With DFT (r2SCAN), we obtain for B18 Nb4 Pt6 Ti5(0001) (P-3m1, no. 164) a vacuum work function of 5.5 eV.
With RPBE, we obtain for Hf2 N3 Ti1(10-12) (P-3m1, no. 164) (slab: large) an E_ad of H using RPBE of -0.44 eV.
Calculations on a neutral Se vacancy in Ba4LaSbSe4 (I4/m) (Se-rich) with r2SCAN+rVV10 yield a formation enthalpy of 4.8 eV.
With HSE06+D3, we obtain for Ga1 H2 O4 Tl1 (Pnma, no. 62) a computed band gap of 2.5 eV.
With r2SCAN+U+rVV10, we obtain for Ca5 Mg4 O24 V6 (I4122, no. 98) a ΔE_f of -2.9 eV per atom.
Calculations on Co8 Cu3 Li4 Sb4 Sc3 Sn6 Zr7(201) (Cm, no. 8) (NSP calculation) with DFT (r2SCAN) (remark: may be polar) yield a γ_surf of 1.6 J/m².
Calculations on a P dopant on a Cr site in Cr1 O3 (Ama2, no. 40) with r2SCAN+rVV10, against HSE06's band edges yield a deepest defect level measured from the nearest band edge of 1.23 eV, a donor level below the CBM of 2.18 eV and a classical energy barrier to non-radiative capture at the defect of 0.80 eV.
With DFT (r2SCAN), we obtain for Bi25 O40 V1 (C2, no. 5) a V/N of 17 A^3/atom.
With hybrid DFT (HSE06), we obtain for Ge11 O48 Ta1 Ti11 Tl1 (Amm2, no. 38) a ρ of 5.68 g/cm³ and a decomposition energy (negative if stable) of 47 meV per atom.
Calculations on the (10-12) surface of Ca3Te2Se (P63/mmc) with r2SCAN+rVV10 yield a γ_surf of 0.8 J/m².
Calculations on Ga7 La1 Ni1(100) (Cmcm, no. 63) (NSP calculation) with DFT (r2SCAN) yield a γ_surf of 0.8 J/m².
With r2SCAN+rVV10, we obtain for Ag1 Al5 S8 (F-43m, no. 216) a V/N of 18 A^3/atom.